{"formula": "added carbon atom in amorphous Ta₄N", "case": "one cell, lowest-energy site, Ta neighbor distances 2.12, 2.14, 2.31, 2.32, 2.32, 2.52 Å, no zero-point correction", "xc": "DFT (r2SCAN)", "remark": "not checked against measurements; a learned potential made the glass", "solution energy per solute atom at the energetically preferred site, with respect to diamond [eV]": -1.70}